First-principles data

r2SCAN+D3(BJ) predicts that C5H3I2N (space group Fmm2) ([100] axis strained uniaxially by +0.75%) has an electron effective mass m* of 0.87 m₀. evGW@r2SCAN gives MnRbSb (space group P4/nmm) a calculated bandgap of 1.47 eV. HSE06+D3 predicts that C2H6N4Se2 (space group P21/c) (at 3 GPa) has a min. optical phonon freq. at Γ (imag. as negative) of 66.35 cm^-1. PBEsol+DMFT predicts that RhNiFe2Ge8 (space group Immm) has a largest local d moment surviving at long times in the paramagnet of 0.511 Bohr magnetons, a maximum instantaneous local moment of a d shell of 1.698 Bohr magnetons and a quasiparticle mass enhancement factor m*/m_b of 1.564. PBEsol gives zinc-blende beryllium sulfide (space group F-43m) (+0.75% (111) biaxial strain) a V/N of 14.4 Å3/atom. r2SCAN gives Ni4Ag5Cu (space group P4/mmm) a magnetic moment per atom of 0.16 Bohr magnetons per atom. r2SCAN+D4 predicts that C3H3FN2O3 (space group P21/m) has a calculated bandgap of 3.74 eV. r2SCAN gives HgAsSb (space group P3m1) (+2% (0001) biaxial strain) an E_strain of 2.598 meV atom⁻¹ and an avg. in-plane stress (+ = tension) of 0.500 GPa. LDA predicts that AgMnHf (space group I4mm) has a V/N of 16.0 Å3/atom. r2SCAN+D3(BJ) gives RuO4 (ruthenium tetroxide) (space group C2/c) (-3% (100) biaxial strain) (remark: doubtful) a hole conductivity effective mass (directional harmonic mean) of 2.172 m₀. r2SCAN predicts that In2PdNiZr2Mg2 (space group P-4m2) has a power reflection coefficient at 589 nm of 44.42 %, a n(589 nm) of 3.004, a 589 nm extinction coefficient of 2.364, a n(193 nm) of 1.442 and a 193 nm extinction coefficient of 2.312. r2SCAN predicts that Ru2SrGe2 (space group I4/mmm) has a DOS near E_F (about ±0.2 eV) of 0.394 states/eV per atom. HSE06 gives ScNiTlF6 (space group P312) an electron effective mass m* of 3.33 m₀. SG4 gives Sn8Ir (space group P-62m) a V/N of 24.7 Å3/atom. MACE-MPA-0 (machine-learned potential) predicts that NiLaLiSi (space group F-43m) has a ΔH_f of -0.42 eV/atom. r2SCAN predicts that SnSc4Se3 (space group Cmmm) has a distance from scandium to the furthest atom in its first coordination sphere of 2.827 Å.